Task: estimate the HSE06 result for the sodium iron aluminum hydride NaFeAlH<sub>6</sub> [#149] (remark: doubtful).
Answer: orientationally averaged effective hole mass (harmonic average) 7.099 m_e

Q: What does r2SCAN give for Ca<sub>3</sub>Al<sub>2</sub>S<sub>5</sub>Se [#146] (remark: doubtful)?
A: The orientationally averaged effective hole mass (harmonic average) is 7.513 m_e.

Q: What does B3PW91 give for GeS2 [P42/nmc]?
A: The theoretical direct band gap is 2.481 eV.

Q: What does r2SCAN give for Fe<sub>6</sub>NO [#148] (remark: doubtful)?
A: The elastic constant C<sub>11</sub> is 200.0 GPa, the elastic constant C<sub>12</sub> is 206.3 GPa, the elastic constant C<sub>13</sub> is 105.8 GPa, the elastic constant C<sub>33</sub> is 259.1 GPa and the elastic constant C<sub>44</sub> is -5.17 GPa.

Q: What does evGW0@r²SCAN give for the lead mercury selenide PbHgSe<sub>2</sub> [#122] (on the lattice of CdHgSe2)?
A: The theoretical direct band gap is 1.633 eV.

Task: estimate the HSE06 result for Au<sub>5</sub>NiBi intermetallic [#123].
Answer: compression modulus 110 GPa

Q: What does PET-OMat-S (machine-learned potential) give for the barium tin sulfide Ba<sub>5</sub>SnS<sub>6</sub> [#12] (+3% biaxial strain in the (100) plane)?
A: The strain energy is 11.74 meV/atom and the average in-plane normal stress (+ tensile, − compressive) is 1.925 GPa.

Q: What does PET-OMAD-S (machine-learned potential) give for CaPd<sub>5</sub>AlGa intermetallic [#63]?
A: The compression modulus is 125 GPa.